{"compound": "Zn5Sn3Se8", "space_group": "R-3m", "method": "DFT (PBEsol)", "enthalpy of formation [eV atom⁻¹]": -0.40}
{"compound": "Cd4SSeTe2", "space_group": "Pmm2", "method": "r2SCAN+rVV10", "enthalpy of formation [eV atom⁻¹]": -0.51}
{"compound": "TiReSeTe3", "space_group": "P3m1", "method": "SOGGA", "remark": "doubtful: it includes the strain energy of another functional's geometry", "enthalpy of formation [eV atom⁻¹]": -0.25}
{"compound": "Ti3In", "space_group": "I4/mmm", "method": "RPA@r2SCAN", "enthalpy of formation [eV atom⁻¹]": -0.17}
{"compound": "NbZrTa2Si2", "space_group": "Fmm2", "method": "vdW-DF-cx", "remark": "doubtful: it includes the strain energy of another functional's geometry", "enthalpy of formation [eV atom⁻¹]": -0.63}
{"compound": "MgSe2", "space_group": "Pnnm", "method": "hybrid DFT (HSE06)", "remark": "doubtful: it includes the strain energy of another functional's geometry", "enthalpy of formation [eV atom⁻¹]": -0.92}
{"compound": "Mg2ZnO3", "space_group": "I4/mmm", "method": "hybrid DFT (HSE06)", "remark": "doubtful: it includes the strain energy of another functional's geometry", "enthalpy of formation [eV atom⁻¹]": -2.38}
{"compound": "KGaPo2", "space_group": "I4/mcm", "method": "hybrid DFT (HSE06)", "enthalpy of formation [eV atom⁻¹]": -0.65}
{"compound": "ScGeSbS4", "space_group": "R3m", "method": "MS2", "remark": "doubtful: it includes the strain energy of another functional's geometry", "enthalpy of formation [eV atom⁻¹]": -0.82}
{"compound": "Mo2CuC", "space_group": "P6_3/mmc", "method": "hybrid DFT (HSE06)", "remark": "doubtful: it includes the strain energy of another functional's geometry", "enthalpy of formation [eV atom⁻¹]": 0.16}
{"compound": "MoPt3Al2", "space_group": "P4/mmm", "method": "DFT (r2SCAN)", "enthalpy of formation [eV atom⁻¹]": -0.75}
{"compound": "Ba2Co3S5", "space_group": "Cmmm", "method": "DFT (PBEsol)", "remark": "not the ground state; doubtful: it relaxed to a cell whose proportions differ from the given one's by over 8%", "enthalpy of formation [eV atom⁻¹]": -0.83}
{"compound": "Ba2Al7Si", "space_group": "P-4m2", "method": "DFT (PBEsol)", "enthalpy of formation [eV atom⁻¹]": -0.24}
{"compound": "Cs2SeI4", "space_group": "I4/mmm", "method": "DFT (PBEsol)", "enthalpy of formation [eV atom⁻¹]": -1.08}
{"compound": "Al4ZrTiO10", "space_group": "Amm2", "method": "DFT-LDA", "remark": "doubtful: it includes the strain energy of another functional's geometry", "enthalpy of formation [eV atom⁻¹]": -3.47}
{"compound": "MgGaP", "space_group": "P4/nmm", "method": "hybrid DFT (HSE06)", "enthalpy of formation [eV atom⁻¹]": -0.37}